Computed values

With DD-RSH-CAM, we obtain for a tungsten dopant on a carbon site in 4H-silicon carbide (on the 2b site with 4 Si neighbours at a mean 1.88 Å) (remark: spin-orbit coupling matters here, and is left out; less sure for a partly filled d or f shell) a charge-state transition level (3+/2+) referenced to the VBM of 0.74 eV, a charge-state transition level (3+/2+) under the CBM of 2.60 eV, a charge-state transition level (2+/+) referenced to the VBM of 1.40 eV, a charge-state transition level (2+/+) under the CBM of 1.94 eV, a charge-state transition level (+/0) referenced to the VBM of 1.87 eV and a charge-state transition level (+/0) under the CBM of 1.47 eV. In experiments on SiC (4H, P63mc), the defect level below the conduction band is 1.45 eV (for W, deep donor (+/0), approximate optical photoionization threshold, photo-induced absorption threshold). With r2SCAN, we obtain for an O atom (bonded to 3 Zn; 3.44 Å from the defect) at an O vacancy (charge +2; the missing O was bonded to 3 In and 1 Zn; nearest metals In at 2.3 Å, Zn at 2.5 Å, In at 2.7 Å, In at 3.2 Å and In at 3.3 Å) in a-InZnO (In:Zn = 1:2) (remark: not checked against measurements; a learned potential made the glass; without the cell's charged background, about 0.2 eV higher per unit of positive charge; with the core hole its sign may differ) an O 1s BE shift (initial state only) vs. mean O BE of the defect-free film of -0.46 eV and an initial-state contribution to the O 1s binding energy shift, referenced to the same atom with no defect present of 0.13 eV.